Simulation summary

When As4Ba3P2Sr3 [P-62m] is calculated with r2SCAN+rVV10 and r2SCAN, the mean longitudinal optical phonon energy is 23 meV.
When rhombohedral lanthanum oxide fluoride is calculated with r2SCAN meta-GGA (remark: without LO-TO splitting), the maximum zone-center phonon frequency (no LO-TO splitting) is 451 cm⁻¹.